DFT results

breaking of the Si-O bond in a cluster model of SiO2, SiF3-OSiH3, on reaction with F⁻ in the aqueous phase, 6 further explicit waters, etchant at 1 mol/L, associative path / ωB97M-V/SMD//B3LYP-D4 (remark: this method missed its lab check) / electronic energy of the fourth intermediate relative to the separated reactants (adduct): -87.9 kJ/mol / electronic energy of the fifth transition state relative to the separated reactants (Si-O breaks): -79.0 kJ/mol / electronic energy of the product complex relative to the separated reactants: -91.3 kJ/mol
gas-phase proton-transfer ligand exchange between WOCl4 and CH3CH(CH3)OH forming WO(CH3CH(CH3)O)Cl3 + HCl / transition-state theory with Eckart tunneling on r2SCAN-D4//ωB97X-D3(BJ) (remark: the same calculation in ωB97M-V missed its lab check on rates; overstated, as the saddle lies below the reactants) / log10 of the rate constant in cm³ molecule⁻¹ s⁻¹ (100 °C, high-pressure limit): -12.5 / log10 of the rate constant in cm³ molecule⁻¹ s⁻¹ (200 °C, high-pressure limit): -13.1 / log10 of the rate constant in cm³ molecule⁻¹ s⁻¹ (300 °C, high-pressure limit): -13.4 / log10 of the rate constant in cm³ molecule⁻¹ s⁻¹ (400 °C, high-pressure limit): -13.6
α-cristobalite SiO2(101) with 4.9 single silanols per nm², etch step (*CH2)(*O)2SiF + HF(g) + NH3(g) → (*O)2SiF2 + *CH3 + NH3(g) (HF breaking the Si-C back bond, with NH3 as the proton's relay; CH2 in place of one of the site's O neighbours), 1.63 nm² cell / r2SCAN+rVV10 (remark: not checked against measurements) / co-adsorption energy of both molecules before reaction (negative if bound): -1.61 eV / reaction energy (from the separated reactants to the separated products): -0.63 eV / reaction energy (from the separated reactants to the adsorbed products, before desorption): -1.22 eV / desorption energy of the gaseous product: 0.59 eV
hydrogen-terminated silicon (100)-(2×1) with singly capped dimer atoms, modified by adding 5.1 × 10¹⁴ cm⁻² of HF, recoil ejection of SiF3 from the surface, kick along the outward normal to the group SiF3 as a whole, which has 1 Si-Si bond to the surface and whose Si lies 1.48 Å below the highest atom, 1.18 nm² cell at 0 K / RPBE on r2SCAN geometries (remark: the same calculation in r2SCAN missed its lab check on differences between elements' cohesive energies) / frozen-atom removal energy (to take neutral SiF3 far away with every atom frozen): 2.82 eV
O vacancy near the a-Al2O3/c-In2O3(001) (bixbyite) interface, 0.1 Å into the amorphous Al2O3 from interface 1 / HSE06 hybrid DFT (remark: one site in one model; a nearby site is lower; a lower state of another sort isn't counted; includes a wider rearrangement of the stack; a lower structure may be missing; this method missed its lab check) / transition level above valence band of bixbyite In2O3 (+2/0): 2.51 eV
a-Ga-Zn-O (cation ratio Ga:Zn = 5:1), O atom (bonded to 3 Ga; 2.79 Å from the defect) at an O vacancy (charge +2; the missing O was bonded to 3 Ga; nearest metals Ga at 1.8 Å, Ga at 2.0 Å, Ga at 2.4 Å, Ga at 3.2 Å and Ga at 3.2 Å) / HSE06 on r2SCAN geometries (remark: such values missed their lab check; a learned potential made the glass) / quadrupole coupling C_Q of ¹⁷O: 6.67 MHz
4H-SiC [P63mc, no. 186], defect pair of a silicon-on-carbon antisite and a vanadium-on-silicon substitution, 4H polytype, charge +2, spin 1/2, on the hexagonal site of C and the hexagonal site of Si, about Cs symmetry, nucleus: C with 4 Si at 1.84 to 1.89 Å, 3.68 Å from the atom with the most spin, mean of 2 alike / r2SCAN on HSE06 geometries (remark: in a test radical the isotropic part was over 25% off the all-electron value) / isotropic ¹³C hyperfine coupling a: 5.39 MHz / axial ¹³C hyperfine coupling b (A∥ = a + 2b): 0.90 MHz
Σ5 (310)[001] symmetric tilt coincidence-site-lattice boundary in CsCl-type RhAl with Ge occupying the Al site, substituting on the most compressed Al site, one solute atom per 0.84 nm² / r2SCAN meta-GGA (remark: not checked against measurements) / segregation energy from a substitutional site in bulk RhAl (negative if bound): -0.53 eV